DFT results

Sn3Si3C4Ge2 (space group P3m1), at 3 GPa | r²SCAN+rVV10 | density of electronic states g(E) within roughly 0.4 eV on either side of the Fermi level: 0.124 states/eV per atom
Mg4Sc6HfZr (space group I4/mmm), +2% biaxial strain in the (001) plane | r²SCAN | density of electronic states g(E) within roughly 0.4 eV on either side of the Fermi level: 1.016 states/eV per atom | strain energy: 2.953 meV per atom | average in-plane stress (tensile positive): 1.090 GPa
C₉Si₂Sn (space group P4̄m2, tetragonal), [110] axis strained uniaxially by +3.6% | PBEsol | density of electronic states g(E) within roughly 0.4 eV on either side of the Fermi level: 0.063 states/eV per atom | strain energy: 12.28 meV per atom | tension-positive uniaxial stress: 13.38 GPa
iridium cobalt silicide (IrCo₃Si₈) (space group Cmmm, orthorhombic) | LDA | density of electronic states g(E) within roughly 0.4 eV on either side of the Fermi level: 0.347 states/eV per atom
scandium selenide (ScSe₅) (space group Cmcm, orthorhombic) | v2-sregTM | density of electronic states g(E) within roughly 0.4 eV on either side of the Fermi level: 0.365 states/eV per atom
S₅Te₃V₃Zr (space group P3m1, trigonal) | SCAN+rVV10 | density of electronic states g(E) within roughly 0.4 eV on either side of the Fermi level: 0.394 states/eV per atom | spin polarization near E_F: 25.23 % | maximum site-projected spin moment: 1.253 Bohr magnetons
intermetallic Pd₂AuTl (space group P4₂/mmc, tetragonal), at p = 4 GPa | LDA | density of electronic states g(E) within roughly 0.4 eV on either side of the Fermi level: 0.368 states/eV per atom
intermetallic Ni₅AuIn₉ (space group P31m, trigonal) | r²SCAN | density of electronic states g(E) within roughly 0.4 eV on either side of the Fermi level: 0.285 states/eV per atom
manganese cobalt germanide (Mn₃Co₄Ge) (space group Fmmm, orthorhombic) | PBEsol (remark: doubtful: it relaxed to a cell whose proportions differ from the given one's by over 8%) | density of electronic states g(E) within roughly 0.4 eV on either side of the Fermi level: 0.603 states/eV per atom | spin polarization near E_F: 79.84 % | maximum site-projected spin moment: 2.909 Bohr magnetons
Zr5Se6Te4 (space group P-3m1), -0.5% biaxial strain in the (0001) plane | HSE06 | density of electronic states g(E) within roughly 0.4 eV on either side of the Fermi level: 0.178 states/eV per atom
intermetallic TiVWCo₉ (space group R3m, rhombohedral), -2.4% biaxial strain parallel to (112̄0) | r²SCAN | density of electronic states g(E) within roughly 0.4 eV on either side of the Fermi level: 0.878 states/eV per atom | average in-plane stress (tensile positive): -13.60 GPa
Ta2IrAl3 (space group P63/mmc), at 16 GPa | optB88-vdW | density of electronic states g(E) within roughly 0.4 eV on either side of the Fermi level: 0.493 states/eV per atom
ordered SrHf₀.₅Zr₀.₅P₂ (space group P2/m, monoclinic), 46% unlike-species pairs, P2/m ordering | GAM | density of electronic states g(E) within roughly 0.4 eV on either side of the Fermi level: 0.137 states/eV per atom
yttrium indium selenide (Y₇In₂Se₃) (space group C2/m, monoclinic), +1.5% biaxial strain parallel to (001) | r²SCAN (remark: doubtful: the average over energy may be far from the value at the Fermi level itself, and can even change the other way) | density of electronic states g(E) within roughly 0.4 eV on either side of the Fermi level: 0.759 states/eV per atom
hafnium zirconium nitride (HfZr₆N₇) (space group R3̄m, rhombohedral), at p = 3 GPa | PBEsol | density of electronic states g(E) within roughly 0.4 eV on either side of the Fermi level: 0.321 states/eV per atom
Pd8Sn2Bi (space group C2/m), -0.8% uniaxial strain along [100] | PBEsol | density of electronic states g(E) within roughly 0.4 eV on either side of the Fermi level: 0.473 states/eV per atom | strain energy: 0.318 meV per atom | tension-positive uniaxial stress: -0.689 GPa